crystal  functional  remark  isotropic pressure [GPa]
amorphous C-Si (11 at.% Si, balance C, 3.146 g/cm3)  r²SCAN+rVV10  a learned potential made the glass  5.3
a-Si–C–H (56 at.% Si, 10 at.% C and 34 at.% H, mass density 2.097 g cm⁻³)  r²SCAN+rVV10  a learned potential made the glass; the alloy has partly unmixed  3.1
amorphous SiCNH (atomic ratio Si:C:N:H = 17:45:23:15, 3.127 g/cm3)  r²SCAN+rVV10  a learned potential made the glass; the glass is under strong stress; the alloy has partly unmixed  19.3
amorphous C85Si9N6 at 3.176 g/cm³  r²SCAN+rVV10  a learned potential made the glass; the glass is under strong stress  12.2
amorphous CH (atomic ratio C:H = 79:21, 2.713 g/cm3)  r²SCAN+rVV10  a learned potential made the glass; the glass is under strong stress  19.4
amorphous C0.52Si0.24H0.19O0.05 (2.405 g/cm3)  r²SCAN+rVV10  a learned potential made the glass  2.2
amorphous C75H15B10 at 2.943 g/cm³  r²SCAN+rVV10  a learned potential made the glass; the glass is under strong stress  21.1
amorphous B56Si22H14O8 at 1.694 g/cm³  r²SCAN+rVV10  a learned potential made the glass  -2.4
amorphous SiH (atomic ratio Si:H = 79:21, 2.191 g/cm3)  r²SCAN+rVV10  a learned potential made the glass  2.8
amorphous B0.55C0.45 (1.719 g/cm3)  r²SCAN+rVV10  a learned potential made the glass  -4.4
amorphous Si-N-C (18 at.% N and 17 at.% C, balance Si, 2.502 g/cm3)  r²SCAN+rVV10  a learned potential made the glass  -5.0
amorphous C0.56B0.44 (2.977 g/cm3)  r²SCAN+rVV10  a learned potential made the glass; the glass is under strong stress  21.7